Computed values

formula  system  theory  remark  result
gas-phase reaction WCl5 + HOSiH2OSiH2OH → W(OSiH2OSiH2OH)Cl4 + HCl  path: proton relay through the neighboring OH; second reactant: a molecular model of a pair of neighbouring silanols; surface modeled: silica  r2SCAN-D4//ωB97X-D3(BJ)  not checked against measurements; the direct proton transfer may be lower; strong spin-orbit coupling is left out  activation enthalpy at 298 K relative to the separated reactants on the doublet surface -41.1 kJ/mol
gas-phase reaction SiH3(vinyl) → SiH4 + C2H2  -  ωB97M-V//PBE0-D3(BJ)  not checked against measurements  ΔH‡ (298 K), one step 385.3 kJ/mol; Gibbs free energy of activation at 298 K and 1 bar (one step) 382 kJ/mol; Gibbs free energy of activation at 500 K and 1 bar (one step) 380 kJ/mol; Gibbs free energy of activation at 700 K and 1 bar (one step) 378 kJ/mol
the gas-phase reaction Ru(C2H5)Cp(CO) + B(OH)(OSiH3)2 → RuH(OB(OSiH3)2)(C2H5)Cp(CO)  second reactant: a molecular model of boron's hydroxyl; surface modeled: silica  PW6B95-D3(BJ)//ωB97X-D3(BJ)  not checked against measurements  Δ‡H at 298 K (singlet PES, referenced to separated reactants) 85.3 kJ/mol
gas-phase reaction In(OEt)3 + NH3 → In(NH2)(OEt)2 + EtOH  -  PBE0-D3(BJ)  not checked against measurements; the saddle lies below the separated products; the reactants first form a complex; the barrier from the reactants' complex may be much higher  Δ‡H (one step, 298 K, from separated reactants) -47.3 kJ/mol; entropic term ΔS‡ of the one-step barrier at 298 K and 1 bar, measured from separated reactants -162 J/(mol K)